Q: What does r2SCAN+U give for Mg₃MnO₄ in Cmmm, orthorhombic?
A: The mean atoms-in-molecules (AIM) charge on Mg is 1.75 e, the mean atoms-in-molecules (AIM) charge on Mn is 1.46 e and the mean atoms-in-molecules (AIM) charge on O is -1.68 e.